Calculated properties

With r2SCAN+rVV10, we obtain for a C-on-O substitution in LaBaO (P4/nmm, #129) (on 1 of 8 sublattice sites) a density of electronic states g(E) within roughly 0.4 eV on either side of the Fermi level of 1.005 states/eV per atom.